| Formula | System | Functional | Remark | Energy relative to the bulk monoclinic (P21/c) phase and free H2O at 0 K [meV per cation] |
|---|---|---|---|---|
| a free-standing (101) film of 8 cation layers cut from non-polar orthorhombic (Pbcn) ZrO2 | indexed on a 5.0 × 5.6 × 5.2 Å cell, with 2 H2O taken up on each face per 41 Å² cell | one-shot HSE06 on r²SCAN+rVV10 orbitals and geometries | not checked against measurements; the Pbcn crystal isn't quite a minimum; it may have no barrier to the lower form; only metastable | 189.3 |